{"compound": "parallel bilayer of BN with its upper layer shifted 1/6 of the cell's long diagonal from Ab Ab stacking", "system": "under a vertical pressure of 1 GPa, sites lettered from the bottom, anions in capitals, Ab Bc is at 1/3", "method": "r2SCAN+rVV10", "remark": "not checked against measurements", "energy (enthalpy) relative to Ab Bc stacking [meV per unit cell]": 20.22, "interlayer distance between facing atomic planes [Å]": 3.344, "potential step (top vacuum minus bottom vacuum) [mV]": 35.0}